Calculated properties

DFT-r2SCAN gives Ca2 Pd1 Rh1 Zn1 in Imm2, orthorhombic a magnitude of the Zn quadrupole coupling constant of 23.7 MHz and a highest nuclear quadrupole resonance frequency of zinc of 6.62 MHz.

r²SCAN+rVV10 predicts that Ag2 Br8 Tc1 Tl1 in P-1, triclinic has a magnitude of the Tc quadrupole coupling constant of 10.8 MHz and a highest nuclear quadrupole resonance frequency of technetium of 1.79 MHz.

r²SCAN+rVV10 gives Bi1 Cl6 Rb1 Sr1 in P-31c, trigonal a magnitude of the Sr quadrupole coupling constant of 15.6 MHz, a highest nuclear quadrupole resonance frequency of strontium of 2.59 MHz, a V_zz(Bi) of 1.44 ×10²¹ V/m², a (V_xx − V_yy)/V_zz at the Bi site of 0.00, a magnitude of the Bi quadrupole coupling constant of 14.7 MHz and a highest nuclear quadrupole resonance frequency of bismuth of 2.45 MHz.

DFT-r2SCAN predicts that Ca2 Ga4 Pd1 Pt3 in P-4m2, tetragonal has a magnitude of the Pd quadrupole coupling constant of 101 MHz and a highest nuclear quadrupole resonance frequency of palladium of 30.2 MHz.

r²SCAN+rVV10 gives Ni2Se2BrCl in Pmm2 a magnitude of the Cl quadrupole coupling constant of 28.3 MHz and a highest nuclear quadrupole resonance frequency of chlorine of 14.1 MHz.

DFT-r2SCAN predicts that Al1 Ga1 Zr1 in Pnma, orthorhombic has a magnitude of the Ga quadrupole coupling constant of 26.3 MHz, a highest nuclear quadrupole resonance frequency of gallium of 13.2 MHz, a V_zz(Al) of 1.34 ×10²¹ V/m², a (V_xx − V_yy)/V_zz at the Al site of 0.37, a magnitude of the Al quadrupole coupling constant of 4.74 MHz and a highest nuclear quadrupole resonance frequency of aluminum of 1.39 MHz.

DFT-r2SCAN gives Ba1 Si1 Sn1 Zn2 in I4mm, tetragonal a magnitude of the Zn quadrupole coupling constant of 5.99 MHz, a highest nuclear quadrupole resonance frequency of zinc of 1.62 MHz, a V_zz(Sn) of 10.1 ×10²¹ V/m², a (V_xx − V_yy)/V_zz at the Sn site of 0.00, a V_zz(Si) of 2.59 ×10²¹ V/m² and a (V_xx − V_yy)/V_zz at the Si site of 0.00.

DFT-r2SCAN gives Ca2 Pt4 Sb1 Sn3 in P-4m2, tetragonal a magnitude of the Sb quadrupole coupling constant of 173 MHz and a highest nuclear quadrupole resonance frequency of antimony of 51.9 MHz.